a-Se-Ge-Ga-Si (22 at.% Ge, 13 at.% Ga and 9 at.% Si, balance Se) by r2SCAN+D3 (remark: a learned potential made the glass) → formation energy -0.329 eV/atom
a-Se-As-Te-Sb-Ge (28 at.% As, 11.6 at.% Te, 11 at.% Sb and 6 at.% Ge, balance Se) by r2SCAN+D3 (remark: a learned potential made the glass) → formation energy -0.051 eV/atom
amorphous Sr48Si43Y9 oxynitride with 20% N by r2SCAN meta-GGA (remark: a learned potential made the glass) → formation energy -2.809 eV/atom
amorphous silicon yttrium aluminum oxide (Si0.68Y0.25Al0.07O1.84) by r2SCAN meta-GGA (remark: a learned potential made the glass) → formation energy -3.132 eV/atom
a-Se-Ge-As-Si (25 at.% Ge, 16 at.% As and 13 at.% Si, balance Se) by r2SCAN+D3 (remark: a learned potential made the glass) → formation energy -0.154 eV/atom
amorphous As41Ge14Se45 by r2SCAN+D3 (remark: a learned potential made the glass) → formation energy -0.049 eV/atom
a-Si-Mg-O (cation ratio Si:Mg = 89:11) by r2SCAN meta-GGA (remark: a learned potential made the glass) → formation energy -2.893 eV/atom
a-Te-Ge-Se-Sb (13 at.% Ge, 10.7 at.% Se and 5 at.% Sb, balance Te) by r2SCAN+D3 (remark: a learned potential made the glass) → formation energy 0.036 eV/atom
a-Te-Ge (28 at.% Ge, balance Te) by r2SCAN+D3 (remark: a learned potential made the glass) → formation energy 0.059 eV/atom
amorphous Si51Al49 oxynitride with 8% N by r2SCAN meta-GGA (remark: a learned potential made the glass) → formation energy -2.809 eV/atom
a-Se-Te-Si (25.7 at.% Te and 17 at.% Si, balance Se) by r2SCAN+D3 (remark: a learned potential made the glass) → formation energy -0.150 eV/atom
amorphous aluminum strontium silicon oxide (Al0.69Sr0.25Si0.06O1.405) by r2SCAN meta-GGA (remark: a learned potential made the glass) → formation energy -3.182 eV/atom
a-Si-Ta-Y-O (cation ratio Si:Ta:Y = 81:14:5) by r2SCAN meta-GGA (remark: a learned potential made the glass) → formation energy -2.959 eV/atom
a-As-Se-S-Ga (23.4 at.% Se, 21.6 at.% S and 5 at.% Ga, balance As) by r2SCAN+D3 (remark: a learned potential made the glass) → formation energy -0.071 eV/atom
a-Si32Al2.4O61.7N3.9 by r2SCAN meta-GGA (remark: a learned potential made the glass) → formation energy -2.770 eV/atom
a-Si28.5Ta6.7O46.6N18.1 by r2SCAN meta-GGA (remark: a learned potential made the glass) → formation energy -2.282 eV/atom
amorphous Si20Te67.2Se12.8 by r2SCAN+D3 (remark: a learned potential made the glass) → formation energy -0.012 eV/atom